Task: estimate the DFT-r2SCAN result for KNa2ZnF5 (#71).
Answer: Na quadrupolar coupling magnitude 2.23 MHz, max. NQR freq. (Na) 1.23 MHz, V_zz(Zn) -1.00 ×10²¹ V/m², Zn quadrupolar asymmetry parameter η_Q 0.72, Zn quadrupolar coupling magnitude 2.94 MHz and max. NQR freq. (Zn) 0.814 MHz

Task: estimate the r2SCAN+rVV10 result for CsKSiSe2S (#12).
Answer: effective mass of electrons 1.10 mₑ